Simulation summary

PBEsol gives a La dopant on an Y site in YFeSi in P4/nmm (1 in 8) a near-Fermi-level density of states (DOS, window half-width ≈ 0.4 eV) of 0.924 states/eV per atom.
LDA predicts that a Zn dopant on a Ga site (5-fold site) in CaNiGa6 in P4/mmm (1 in 24) (remark: doubtful: the average over energy may be far from the value at the Fermi level itself, and can even change the other way) has a near-Fermi-level density of states (DOS, window half-width ≈ 0.4 eV) of 0.280 states/eV per atom.
PBEsol predicts that a Zr dopant on an Y site in YScCS in R3m (1 in 13) has a near-Fermi-level density of states (DOS, window half-width ≈ 0.4 eV) of 0.096 states/eV per atom.
revTPSS predicts that a Be dopant on a Cr site (12-fold site) in Cr23C6 in Fm-3m (1 in 23) has a near-Fermi-level density of states (DOS, window half-width ≈ 0.4 eV) of 0.817 states/eV per atom.
r²SCAN predicts that Sr4Cu4ScAl3N4 in I4mm has a near-Fermi-level density of states (DOS, window half-width ≈ 0.4 eV) of 0.255 states/eV per atom and a mixing energy relative to SrCuAlN and SrCuScN in the P4/nmm structure of 0.930 meV per atom.
TM predicts that AuCu7Sn8 in P-3m1 has a near-Fermi-level density of states (DOS, window half-width ≈ 0.4 eV) of 0.333 states/eV per atom.
PBEsol predicts that a neutral Ta vacancy (17-fold site) in Ta5Si3N in P63/mcm (36-atom cell) has a near-Fermi-level density of states (DOS, window half-width ≈ 0.4 eV) of 0.415 states/eV per atom.
r²SCAN+D3(BJ)-ATM gives a Cl dopant on a S site in Ti3S in Cmcm (1 in 6) a near-Fermi-level density of states (DOS, window half-width ≈ 0.4 eV) of 0.738 states/eV per atom.